First-principles data

Cd4Hg3S6Se [R3m, No. 160], neutral vacancy on the sulfur sublattice (site 1 of 6), pure-element reservoirs, 42-atom supercell / HSE06 (remark: doubtful: it includes the strain energy of another functional's geometry) / defect formation enthalpy ΔHf: 3.00 eV
Zr2Ni2Si3 [P21/m], Ti substituting for Zr (9-fold site), 1 in 8 / r²SCAN / lattice parameter a: 3.852 Å / cell parameter along the b axis: 6.386 Å / c: 8.490 Å / mean dopant–neighbour distance over the 9 closest atoms: 2.834 Å / relative change in mean atomic volume: -0.871 %
VRu3Si2 [P4/mmm, No. 123], (110) facet, thickness t = 4.1 Å / r²SCAN / E_vac − EF: 4.85 eV
nickel dicyanamide (NiC4N6) [P4_2/mnm, No. 136], antimony at the nickel position, 1 in every 4 substituted / HSE06 (remark: doubtful: it includes the strain energy of another functional's geometry) / substitution energy E_sub: 4.71 eV
Hf5Ti5Ge6 [Amm2, No. 38], neutral vacancy on the germanium sublattice (site 3 of 4), supercell of 32 atoms / HSE06 / density of states within about 0.4 eV of the Fermi energy: 0.483 states/eV per atom
AlSI [Pmn2_1, No. 31] / rVV10 / K0: 21 GPa
CaPt3PdB [P6/mmm, No. 191] / r²SCAN / E_form: -0.72 eV atom⁻¹
TiGaO3 [R3c, No. 161] / LAK (remark: doubtful: it includes the strain energy of another functional's geometry) / excess enthalpy over a mechanical mixture of R-3c Ga2O3 and R-3c Ti2O3: 102.1 meV/atom